Computed values

DFT-r2SCAN gives Li$_2$Mg$_2$PdAuGa$_2$ (P$\bar{4}$m2, #115) a d$_{NN}$(Li–Ga) of 2.67 Å, a d$_{NN}$(Pd–Ga) of 2.67 Å, a d$_{NN}$(Li–Mg) of 2.70 Å and a d$_{NN}$(Mg–Au) of 2.74 Å.